Simulation summary

With hybrid DFT (HSE06), we obtain for Ge2SeS in P21/m (carriers: electrons) a smallest principal electron effective mass (HSE06) of 0.08 m₀, a HSE06 electron effective mass along the heaviest direction of 1.74 m₀, an assured electron DOS mass mde calculated with the HSE06 hybrid functional of 0.23 m₀, an electron complexity factor (HSE06) of 2.3, an assured Fermi surface complexity factor for electrons from HSE06 of 2.3 and a minimum same-k energy spacing from the lowest conduction band to the next near the conduction band minimum in HSE06 of 0.00 eV.
With hybrid DFT (HSE06), we obtain for tetragonal SnLa4PbS8 in I-4, tetragonal (carriers: electrons) a smallest principal electron effective mass (HSE06) of 0.31 m₀, a HSE06 electron effective mass along the heaviest direction of 0.96 m₀, a conduction-band DOS effective mass from HSE06 of 0.95 m₀, an assured electron DOS mass mde calculated with the HSE06 hybrid functional of 0.95 m₀, an electron complexity factor (HSE06) of 2.2 and an assured Fermi surface complexity factor for electrons from HSE06 of 2.2.